Computed values

At the r2SCAN level, Li₂CaSn₂Te₄ [R-3m] shows a density of 4.97 g/cm³ and a cohesive energy of 3.21 eV/atom. At the r2SCAN level, Hf₂TiO₆ [P2₁/c] shows a density of 8.31 g/cm³, an energy above competing phases of 33 meV/atom and a cohesive energy of 7.44 eV/atom. According to r2SCAN, Mg₃BN₃ [P4/mmm] has a density of 2.80 g/cm³, an energy above competing phases of 65 meV/atom and a cohesive energy of 4.66 eV/atom. In the lab, Mg3BN3 (hexagonal, Mg3BN3(I), low-pressure phase, P63/mmc) shows a density of 2.4 g/cm³ (calculated from lattice parameters). According to r2SCAN, Ni₁₁Au₆Si [P-3] has a density of 13.09 g/cm³, an energy above competing phases of 98 meV/atom, a cohesive energy of 4.24 eV/atom and a states at Fermi level of 0.71 per eV per atom. At the r2SCAN level, SrZrVGeO [P4/nmm] shows a density of 6.09 g/cm³, an energy above competing phases of 70 meV/atom, a cohesive energy of 5.35 eV/atom and a states at Fermi level of 0.44 per eV per atom. According to r2SCAN, Au₂Al₃Pb [P4/nmm] has a density of 9.52 g/cm³, an energy above competing phases of 35 meV/atom, a cohesive energy of 3.75 eV/atom and a states at Fermi level of 0.36 per eV per atom. At the r2SCAN level, Y₃ReC₆ [P6₃/m] shows a density of 5.34 g/cm³, a cohesive energy of 6.76 eV/atom and a states at Fermi level of 0.16 per eV per atom. At the PBEsol level, Ta₃₆SnSi₁₇C₁₈ [P-6m2] shows a density of 12.41 g/cm³, an energy above competing phases of 71 meV/atom and a states at Fermi level of 0.32 per eV per atom. At the r2SCAN level, KSc₆Zr₂N₉ [P6₃/mmc] shows a density of 4.63 g/cm³, an energy above competing phases of 5 meV/atom and a cohesive energy of 6.37 eV/atom. At the r2SCAN+rVV10 level, Mg₂CdZn₂Se₅ [Imm2] shows a density of 4.57 g/cm³, an energy above competing phases of 21 meV/atom and a cohesive energy of 3.23 eV/atom. According to r2SCAN+rVV10, Rh₂In₃ [I4/mmm] has a density of 10.38 g/cm³, a cohesive energy of 4.27 eV/atom and a states at Fermi level of 0.527 per eV per atom. At the r2SCAN level, Rb₄BaSrTh₂O₈ [C2/m] shows a density of 5.96 g/cm³, an energy above competing phases of 9 meV/atom and a cohesive energy of 5.36 eV/atom. According to r2SCANh, Ag23PbHgO4(PO4)7 [P1] has a density of 6.76 g/cm³ and an energy above competing phases of 35 meV/atom. According to r2SCAN+rVV10, Cs₂WO(O₂)F₄ [Cc] has a density of 5.43 g/cm³, an energy above competing phases of 67 meV/atom and a cohesive energy of 4.80 eV/atom. According to r2SCAN, Al₂O₂(TeO₃) [P-1] has a density of 4.65 g/cm³, an energy above competing phases of 81 meV/atom and a cohesive energy of 5.35 eV/atom. At the r2SCAN level, Ca2MgRh2 [Immm] shows a density of 4.85 g/cm³, an energy above competing phases of -22 meV/atom, a cohesive energy of 3.78 eV/atom and a states at Fermi level of 0.40 per eV per atom.